{"formula": "tetragonal TaTiBa2O6", "sg": "#123", "xc": "MACE-MPA-0 (machine-learned potential)", "compression modulus [GPa]": 148}
{"formula": "hexagonal NaBC", "sg": "#187", "xc": "r2SCAN", "compression modulus [GPa]": 144}
{"formula": "CdSc3Ag2", "sg": "P4/mmm", "xc": "HSE06", "compression modulus [GPa]": 78}
{"formula": "tetragonal VHf3CN3", "sg": "#107", "xc": "PET-OMat-S (machine-learned potential)", "remark": "not the ground state", "compression modulus [GPa]": 240}
{"formula": "cubic Cu3Ge (tricopper germanide)", "sg": "#221", "xc": "PBEsol", "compression modulus [GPa]": 152}
{"formula": "cubic GaPtMo6", "sg": "#200", "xc": "PET-OMat-S (machine-learned potential)", "compression modulus [GPa]": 222}
{"formula": "tetragonal ZnRu3", "sg": "#139", "xc": "PBEsol", "compression modulus [GPa]": 273}
{"formula": "orthorhombic ordered Mg0.75Hg0.25O", "sg": "#44", "xc": "MACE-MPA-0 (machine-learned potential)", "remark": "doubtful: the cell is unstable against strain in DFT", "compression modulus [GPa]": 101}
{"formula": "tetragonal NiTiSi2", "sg": "#129", "xc": "PET-OMAD-S (machine-learned potential)", "compression modulus [GPa]": 139}
{"formula": "rhombohedral Ni3CoAgNb", "sg": "#160", "xc": "r2SCAN", "compression modulus [GPa]": 221}
{"formula": "Ta2W4Ti", "sg": "R-3m", "xc": "PET-MAD-S 1.6 (machine-learned potential)", "compression modulus [GPa]": 189}
{"formula": "orthorhombic VZr2N", "sg": "#71", "xc": "PBEsol", "compression modulus [GPa]": 159}
{"formula": "monoclinic SnTiSc2O7", "sg": "#8", "xc": "PBEsol", "compression modulus [GPa]": 128}
{"formula": "MgIrZn", "sg": "Amm2", "xc": "PET-MAD-S 1.6 (machine-learned potential)", "compression modulus [GPa]": 126}
{"formula": "tetragonal GaTlLi2Te4", "sg": "#82", "xc": "PBEsol", "compression modulus [GPa]": 26}
{"formula": "CaTaNbO6", "sg": "Cm", "xc": "MACE-MPA-0 (machine-learned potential)", "compression modulus [GPa]": 94}